First-principles data

Compound; Symmetry; System; Method; Remark; Result
clean Mo(110) surface; -; "C atom (bonded to 2 H and 2 C; one of 2 alike) of intact adsorbed BuSH, surface coverage 0.89 nm⁻²"; r2SCAN ΔSCF on r2SCAN+rVV10 geometries; "not checked against measurements; at best metastable, as a reacted form is lower; the hole is probably overscreened in this small cell; a charge-transfer final state, so the main line may lie higher"; "core-level C 1s binding-energy shift (relative to C bonded to 2 H and 2 C in gaseous BuSH, the lower in binding energy of 2 such, after adding the adsorbate-free surface's work function) -0.86 eV; initial-state part of the C 1s shift (relative to C bonded to 2 H and 2 C in gaseous BuSH, the lower in binding energy of 2 such, after adding the adsorbate-free surface's work function) 0.82 eV; final-state (screening) part of the C 1s shift (relative to C bonded to 2 H and 2 C in gaseous BuSH, the lower in binding energy of 2 such, after adding the adsorbate-free surface's work function) -1.68 eV"
HZO; Pc, No. 7; tantalum–strontium complex (Ta_Hf–Sr_Hf), polar orthorhombic phase, Hf and Zr in alternate (001) planes, charge 0, spin 1/2, about C1 symmetry, nucleus: Zr with 7 O at 2.03 to 2.29 Å, 4.01 Å from the atom with the most spin; DD-PBE0 on HSE06 geometries; this charge is never the stable one; "quadrupole coupling eQVzz/h of ⁹¹Zr 23.1 MHz; net spin on the atom (in its Voronoi cell) 0.009 electrons"
Sn; I41/amd; white-tin-type structure, in tension along [001], other stresses relaxed; r²SCAN; -; stiffness of the softest long-wavelength acoustic wave (at 2.5% tensile strain) 5.4 GPa
gaseous Ga(NEt2)2; -; name: bis(diethylamido)gallium; binary-encounter-Bethe (BEB) theory on G0W0 levels//ωB97X-D3(BJ); not checked against measurements; "electron-impact ionization rate coefficient (Maxwellian electrons, kT = 2 eV) 1.4e-15 m³/s; electron-impact ionization rate coefficient (Maxwellian electrons, kT = 3 eV) 8.7e-15 m³/s; electron-impact ionization rate coefficient (Maxwellian electrons, kT = 5 eV) 4.9e-14 m³/s; electron-impact ionization rate coefficient (Maxwellian electrons, kT = 10 eV) 2.4e-13 m³/s"
isolated Bi adatom on Rh(100); -; -; PBEsol; the same calculation in r2SCAN+rVV10 missed its lab check on metal adatoms; adsorption energy from the free atom (negative if bound) -5.293 eV
previously adsorbate-free (001) face of monoclinic-phase WO3 in which 5.5 oxygen atoms per nm² have been exchanged for sulfur; -; periodic surface cell, 1.08 nm² in area; r2SCAN+rVV10; from a provisional projection; "mean ICOHP of the intact back bonds to O before the modification (surface W bonded to 1 S of the added atoms) -6.54 eV; mean ICOHP of the intact back bonds to O after the modification (surface W bonded to 1 S of the added atoms) -6.55 eV"
reaction AlH(Cp)* → Al(Cp)* + H* on Al/Cu-terminated θ-CuAl2(101); -; -; RPBE//rev-vdW-DF2; this method puts whole depositions too far uphill; reaction energy (each species adsorbed separately) -0.26 eV
silicon; -; lithium–vacancy complex (Li_i–V_Si), charge +1, spin 1, about C3v symmetry, nucleus: Si with 4 Si at 2.36 to 2.37 Å, 3.69 Å from the atom with the most spin, mean of 3 alike; HSE06; the isotropic part lacks core polarization; "isotropic ²⁹Si hyperfine coupling a -11.2 MHz; axial ²⁹Si hyperfine coupling b (A∥ = a + 2b) -2.61 MHz"
pristine NiAl (110) facet; -; C atom (bonded to 2 H, N and C) of intact adsorbed EtNH2, surface coverage 1.08 nm⁻²; PBEsol ΔSCF on r2SCAN+rVV10 geometries; "its lab check passed, but had no case like this; the hole is probably overscreened in this small cell"; core-level C 1s binding energy (from the Fermi level, calibrated to one measured line) 286.26 eV
monoclinic zirconia; -; substitutional silver on the zirconium site (Ag_Zr), total magnetic moment 1 μB for q = -2 and 0 μB for q = -3; HISS; "the host also self-traps holes; such values missed their lab check"; "vertical emission energy if radiative (hole capture at charge -3) 2.10 eV; vertical photoionization energy (hole release from charge -2) 4.72 eV"
epitaxial Al0.25Ga0.75N constrained to the in-plane lattice of its GaN(0001) substrate; -; "Ga atom (bonded to 3 N at 1.86 to 1.87 Å; 2.4 Å from the defect's centre; 6.0 Å into the GaN from the interface at the Ga face (0001) of GaN) at an N vacancy (charge +3; 6.2 Å into the GaN from the interface at the N face (000-1) of GaN) in a stack"; PBEsol ΔSCF on HSE06 geometries; "atoms' shifts narrowly missed their lab check; one small model of the interface; the alloy is an ordered stand-in; a final state kept from drawing electrons into an empty level"; "core-level Ga 2p binding-energy shift (relative to the same atom without the defect) 1.70 eV; initial-state part of the Ga 2p shift (relative to the same atom without the defect) 1.93 eV; final-state (screening) part of the Ga 2p shift (relative to the same atom without the defect) -0.23 eV"
clean (-111) surface of HfO2 in the monoclinic phase; -; "band of the torsion of CH3 bonded to N (mixed with the skeletal bend at N bonded to two C and Hf; the 2nd highest in wavenumber of 3 such; one mode per cell) at the reacting site after the step SiMe2(NMe2)2 → SiMe2(NMe2)* + NMe2*, computational cell 1.3 nm² in area"; r2SCAN+rVV10; "not checked against measurements; the product may have lower forms"; infrared intensity (per cell, field normal to the surface) 1.1 km/mol
disilicon dinitride oxide; Cmc2_1, No. 36; interstitial silver diffusion, path: the lowest for long-range travel along one line, charge 0; r²SCAN; not checked against measurements; "migration barrier 0.47 eV; migration volume (positive if pressure raises the barrier) 1.1 Å³"
hydroxylated (101) face of α-cristobalite SiO2 with 4.9 OH nm⁻² present as single silanols; -; "band of the Si-O stretch of OH bonded to Si (mixed with the motion of the slab's own bonds; the higher in wavenumber of 2 such; 2 modes per cell) at the reacting site after the step O-SiMe3* + HfCl4 → O-HfCl3* + SiMe3Cl (earlier: SiMe3(NMe2) binds at O-H and loses NMe2 as HNMe2), computational cell 1.6 nm² in area"; r2SCAN+rVV10; "not checked against measurements; the product may have lower forms"; infrared intensity (per cell, field normal to the surface) 17 km/mol
amorphous In-Ga-Zn oxide (In:Ga:Zn = 2:3:1); -; Ga atom (bonded to 5 O at 1.89 to 2.07 Å), defect-free, quenched sample 7; LAK on r2SCAN geometries; "such values missed their lab check; a learned potential made the glass"; quadrupole coupling C_Q of ⁷¹Ga -20.6 MHz
amorphous In-Zn oxide (In:Zn = 1:1); -; "O atom (of a hydroxyl; neighbours Zn at 2.13 Å (which has 4 O), In at 2.24 Å (6 O), In at 2.40 Å (5 O); H at 0.990 Å; 0.99 Å from the defect) at interstitial H (charge +1; as a hydroxyl; nearest metals Zn at 2.2 Å, In at 2.6 Å, In at 2.7 Å, In at 2.7 Å and In at 2.9 Å), 1 eV broadening, energy scale calibrated to ZnO's measured peak"; LAK with a full core hole on r2SCAN geometries; "not checked against measurements; a learned potential made the glass"; "peak cross-section of the O K-edge absorption (1st of 2 peaks) 0.91 Mb; peak cross-section of the O K-edge absorption (2nd of 2 peaks) 1.22 Mb"
4H-silicon carbide; -; oxygen–carbon complex (O_C–C_Si), 4H polytype, charge +1, spin 1/2, on the hexagonal site of C and the quasi-cubic site of Si, about Cs symmetry, nucleus: Si with 4 C at 1.87 to 1.93 Å, 3.04 Å from the atom with the most spin, mean of 2 alike; DD-PBE0 on HSE06 geometries; -; net spin on the atom (in its Voronoi cell) 0.018 electrons
hydrogen ingress at the (100) face of copper; -; inward hop of the weakest-bound H (15.4 nm⁻², 9/cell) from the most stable site at depth ≤2.15 Å to the most stable site at depth 2.15–4.3 Å, other adatoms remaining on the surface, no tunneling; r2SCAN+rVV10 + harmonic transition-state theory on rescaled rev-vdW-DF2 geometries and vibrations; "not checked against measurements; a host atom moved far off its site; metastable, as a structure with another adatom moved lies lower; the saddle leads to a state with another adatom moved"; "log10 of the rate constant in s⁻¹ (200 °C) 6.0; log10 of the rate constant in s⁻¹ (300 °C) 7.2; log10 of the rate constant in s⁻¹ (400 °C) 8.0"
reaction Pt(CH2CHCH2)* + O* → Pt* + CH2CH(CH2)O* on Pt(111); -; -; harmonic transition-state theory on r2SCAN+rVV10//rev-vdW-DF2; "the same calculation in rev-vdW-DF2 missed its lab check on barriers; the saddle has no imaginary mode on a rigid slab; the saddle is only one stage's, and another may be higher; the barrier may be too low, as DFT didn't follow the whole path; DFT didn't follow the whole path"; "log10 of the forward rate constant in s⁻¹ (200 °C, per site at unit coverages) -10.7; log10 of the forward rate constant in s⁻¹ (300 °C, per site at unit coverages) -6.8; log10 of the forward rate constant in s⁻¹ (400 °C, per site at unit coverages) -4.0; log10 of the backward rate constant in s⁻¹ (300 °C, per site at unit coverages) 0.0"
amorphous mixed oxide of indium, gallium and zinc in the atomic proportions 1:1:2; -; "O atom (bonded to 1 In, 1 Ga and 1 Zn; 2.88 Å from the defect) at two interstitial H from a split H2 (charge 0; as one H on metal and a hydroxyl; the metals nearest to either H are Zn at 1.6 Å, Zn at 2.5 Å, In at 2.6 Å, In at 2.6 Å and In at 2.8 Å)"; LAK on r2SCAN geometries; "such values missed their lab check; a learned potential made the glass"; quadrupole coupling C_Q of ¹⁷O 5.41 MHz
titanium disilicide; Fddd, No. 70; one added atom of phosphorus, on the Si sublattice, displacing the host Si, axes ordered a < b < c; RPBE; "not checked against measurements; a lower pair with a displaced host atom isn't counted; a host atom left its site as it relaxed; probably only metastable against splitting into two defects"; "formation energy relative to that of P's most stable site (extreme Ti-rich limit, where a native defect costs no energy) 3.27 eV; formation energy relative to that of P's most stable site (extreme Si-rich limit, where a native defect costs no energy) 1.59 eV; formation energy relative to that of P's most stable site (chemical potentials midway between their two extremes) 2.43 eV"
amorphous mixed oxide of indium, gallium and zinc in the atomic proportions 1:1:4; -; "O atom (neighbours Zn at 1.94 Å (which has 4 O), Zn at 1.98 Å (4 O), Zn at 2.01 Å (4 O), Zn at 2.17 Å (5 O); 2.06 Å from the defect) at an O vacancy (charge +2; the missing O was bonded to 4 Zn; nearest metals Zn at 1.9 Å, Zn at 2.0 Å, Zn at 2.2 Å, Zn at 2.5 Å and Zn at 3.4 Å)"; r²SCAN; "not checked against measurements; a learned potential made the glass; includes a lasting rearrangement of the glass; without the cell's charged background, about 0.2 eV higher per unit of positive charge; with the core hole its sign may differ"; "initial-state O 1s binding-energy shift (relative to its element's mean in the defect-free film) 0.26 eV; initial-state O 1s binding-energy shift (relative to the same atom without the defect) 0.77 eV"
w-Zn0.67Mg0.33O with 8.33% Ga and 4.17% compensating vacancies on the cation sublattice; -; fully relaxed, single Zn26Mg16Ga4O48 SQS; r²SCAN; not checked against measurements; longitudinal sound speed along c at open circuit 6.35 km/s
Ga,P co-doped antipolar orthorhombic Pbca Hf0.5Zr0.5O2 with 3.12% Ga and 3.12% P on the cation sites; -; fully relaxed, single Hf15Zr15GaPO64 SQS; LDA; not checked against measurements; calculated band gap (counting any defect levels) 3.77 eV
isolated Au adatom on a 1T-HfSe2 monolayer; -; -; transition-state theory on PBEsol with r2SCAN+rVV10's prefactor; the same calculation in r2SCAN+rVV10 missed its lab check on barriers; "rate per path of hopping in the easiest direction (25 °C) 7e+07 s⁻¹; rate per path of hopping in the easiest direction (100 °C) 5.6e+08 s⁻¹; rate per path of hopping in the easiest direction (250 °C) 6.2e+09 s⁻¹; rate per path of hopping in the easiest direction (400 °C) 2.3e+10 s⁻¹"
Ga-Zn-O in the amorphous phase (Ga:Zn at. ratio 2:1); -; "H atom (of a hydroxyl; nearest O at 1.002 and 1.71 Å; its O has Ga at 1.89 Å (which has 4 O), Zn at 2.03 Å (4 O), Zn at 2.35 Å (3 O)) at interstitial H (charge -1; as a hydroxyl; nearest metals Ga at 2.5 Å, Zn at 2.5 Å, Zn at 2.5 Å, Zn at 2.6 Å and Ga at 2.7 Å)"; LAK on r2SCAN geometries; "such values missed their lab check, which had only other elements; a learned potential made the glass; metals trap two of the electrons; includes a lasting rearrangement of the glass"; "quadrupole coupling C_Q of ²H 0.187 MHz; field-gradient asymmetry η 0.06"
surface reaction Si2Cl6(ads) → 2 SiCl3(ads) on Si-terminated NbSi2(10-12) with 6.5 CH3 per nm² coadsorbed; -; slab area 1.53 × 10⁻¹⁴ cm² per cell; optB88-vdW//rev-vdW-DF2; "the same calculation in rev-vdW-DF2 missed its lab check on clean surfaces' barriers; the surface itself rearranges; the layer rearranges into a higher form than its reference, and a lower one may exist; may include a further rebuilding of the surface; the clean surface's value is doubtful; further bonds break past the saddle; it binds differently on the clean surface"; energy of the transition state less that on the clean surface, both relative to the gas 1.35 eV
Ir(111) slab with a p(2×2) array of O adatoms in threefold fcc positions (¼ monolayer); -; Br atom (bonded to Ti) of intact adsorbed TiBr4, surface coverage 0.98 nm⁻²; r2SCAN on r2SCAN+rVV10 geometries; "at best metastable, as a reacted form is lower; a bond of the surface opens"; "Bader charge of Br (ground state) -0.48 e; Bader charge of Br (with the core hole, counting its charge) 0.07 e; adsorbate's gain of Bader electrons with the core hole (which overstates the charge transfer) 0.76"
amorphous In-Ga-Zn oxide (In:Ga:Zn = 2:1:3); -; O atom (bonded to 3 In and 1 Zn at 2.01 to 2.26 Å), defect-free, quenched sample 3; r2SCAN with semicore states; "such values missed their lab check; a learned potential made the glass"; quadrupole coupling C_Q of ¹⁷O 2.18 MHz
the reaction tmeda* → CH3N(CH3)CH2CH2* + N(CH3)2* on Al-terminated Ni2Al3(10-11); -; tmeda: tetramethylethylenediamine; rev-vdW-DF2; not checked against measurements; reaction energy (each species adsorbed separately) -1.93 eV
amorphous In-Zn oxide (In:Zn = 1:2); -; In atom (bonded to 6 O at 2.12 to 2.22 Å), defect-free, quenched sample 7; r2SCAN with semicore states; "such values missed their lab check, which had only other elements; a learned potential made the glass"; quadrupole coupling C_Q of ¹¹⁵In -187 MHz
F-terminated Si0.5Ge0.5(100)-(2×1) with one F per dimer atom; -; etch step (*Ge)2(*GeF)SiF + F2(g) → (*Ge)(*GeF)SiF2 + *GeF (F2 breaking the Si-Ge back bond), Si site with initial bond lengths Si-F 1.59 Å and Si-Ge 2.38, 2.38, 2.46 Å, breaking the 2.38 Å bond, 1.22 nm² cell; rev-vdW-DF2//r2SCAN+rVV10; "not checked against measurements; one random arrangement of the alloy"; reaction energy (from the separated reactants to the product) -6.28 eV